Computed values

When NbMoCo6 (P-6m2) is calculated with DFT-r2SCAN, the volume per atom is 12 A^3/atom.